Computed values

According to DFT-PBE, tetragonal Li2CuSiO4 (space group I-42m, No. 121) has a formation energy per atom of -1.98 eV/atom.

At the r2SCAN+D4 level, trigonal LaBiO2Te (space group P3m1, No. 156) shows a formation energy per atom of -2.05 eV/atom.

At the DFT-r2SCAN level, monoclinic Sc3TiFe2Si4 (space group Cm, No. 8) shows a formation energy per atom of -0.69 eV/atom.

According to r2SCAN+D4, S2O3Cl4 (space group P-1) has a formation energy per atom of -0.71 eV/atom.

At the r2SCAN+rVV10 level, Cs2KP (space group P63/mmc) shows a formation energy per atom of -0.36 eV/atom.

According to r2SCAN+rVV10, rhombohedral NbNS (space group R-3m, No. 166) has a formation energy per atom of -1.16 eV/atom.

At the rev-vdW-DF2 level, tetragonal SnH4 (space group I41/a, No. 88) shows a formation energy per atom of 0.27 eV/atom.

According to DFT-r2SCAN, Z phase (CrTaN) has a formation energy per atom of -0.82 eV/atom.

At the DFT-r2SCAN level, monoclinic SrNiSn (space group P21/c, No. 14) shows a formation energy per atom of -0.49 eV/atom.

At the DFT-r2SCAN level, cubic YbO (space group Fm-3m, No. 225) shows a formation energy per atom of -3.18 eV/atom.

According to DFT-r2SCAN, rhombohedral Y2Fe11Si6 (space group R-3m, No. 166) has a formation energy per atom of -0.33 eV/atom.

According to DFT-PBE, orthorhombic CaPdBi (space group Pnma, No. 62) has a formation energy per atom of -0.75 eV/atom.